We ran PBEsol at r²SCAN's lattice on a defect pair of C on the Si site and C on the O site in alpha-quartz SiO2 (space group P3221) (C1 geometry, q = 0) and found that its bond length C-C (at the defect) is 1.366 Å and its mean distance from C to 2 O neighbours (for the defect's C nearest to O) is 1.335 Å.

We ran RPBE at r²SCAN's lattice on a defect pair of a C interstitial and Ti on the Si site in 4H-SiC (4H host, defect with charge 0 and Cs point-group symmetry) and found that its bond length C-C (at the defect) is 1.353 Å.

We ran PBEsol at r²SCAN's lattice on a defect pair of C on the O site and C on the O site in β-Ga2O3 (charge -2, at a 3-fold site of O, Ci but nearly C2h symmetry) and found that its bond length C-C (at the defect) is 1.563 Å.

When a defect pair of C on the Si site and C on the N site in β-Si3N4 (C1 geometry, q = -3) is calculated with r2SCAN (remark: further local modes may be missing), the bond length C-C (at the defect) is 1.373 Å and the net spin moment is 0 μB.

When a C atom (bonded to 2 C and S) of intact adsorbed PhSH on bare TiN(100) surface (at a coverage of 0.86/nm²) is calculated with r²SCAN+rVV10, the bond length C-C is 1.40 Å, the bond length C-S is 1.77 Å and the height above the adsorbate-free surface's top heavy atom is 2.8 Å.

We ran PBEsol at r²SCAN's lattice on a defect pair of C on the O site and C on the O site in bixbyite In2O3 (C2 geometry, q = +2) and found that its bond length C-C (at the defect) is 1.267 Å.

We ran HSE06 at r²SCAN's lattice on a defect pair of a C interstitial and Si on a lattice site in diamond (C) (q = -2, point group Cs) and found that its bond length C-C (the shortest at the defect) is 1.324 Å.

When a C atom (in C10H10Ru; bonded to 2 C and Ru, and to Si of the surface) of reacted RuCp2 (rearranged) on bare NiSi(010), in the setting Pnma, whose b is the shortest axis (coverage 0.89 per nm²) is calculated with r²SCAN+rVV10 (remark: the thin slab distorts; the surface is metastable, as it has a lower form; other products may be lower), the bond length C-C is 1.44 Å, the bond length C-Ru is 2.21 Å, the bond length C-Si (to the surface) is 1.89 Å and the height above the adsorbate-free surface's top heavy atom is 1.8 Å.